DFT results

Q: What does ωB97X-D3(BJ) give for the abstraction reaction SiH2Cl2 + CF3 → SiHCl2 + CHF3 in the gas phase?
A: The 298 K reaction entropy at 1 bar is 4.8 J/(mol K) and the reaction zero-point energy change ΔE_ZPE is 9.7 kJ mol⁻¹.

Q: What does ωB97X-D3(BJ) give for the gas-phase ligand exchange Ni(CH2CHCH2)Cp + Al(CH3)3 → Ni(CH3)Cp + Al(CH2CHCH2)(CH3)2?
A: The 298 K reaction entropy at 1 bar is 40.1 J/(mol K) and the reaction zero-point energy change ΔE_ZPE is -2.3 kJ mol⁻¹.

Q: What does ωB97X-D3(BJ) give for the gas-phase protolysis MoOCl4 + (CH3)2NNH2 → MoO(CH3N(CH3)NH)Cl3 + HCl?
A: The 298 K reaction entropy at 1 bar is -39.2 J/(mol K) and the reaction zero-point energy change ΔE_ZPE is -7.3 kJ mol⁻¹.

Task: estimate the ωB97X-D3(BJ) result for the gas-phase abstraction Ti(N(CH3)2)4 + OH → Ti(CH3NCH2)(N(CH3)2)3 + H2O.
Answer: 298 K reaction entropy at 1 bar 22.0 J/(mol K) and reaction zero-point energy change ΔE_ZPE -0.9 kJ mol⁻¹